Computed values

Ca2Au2Pb (space group P4/mbm), (100) surface, 7.9 Å film
functional: LDA
remark: doubtful
density of states within about 0.2 eV of the Fermi level: 0.596 states/eV per atom

MnFeNi2 (space group I-4m2)
functional: PBEsol
density of states within about 0.2 eV of the Fermi level: 0.722 states/eV per atom
mean Fermi velocity: 3.079 10⁵ m/s
spin polarisation near the Fermi level: -29.02 %
largest spin moment on one atom: 3.171 μB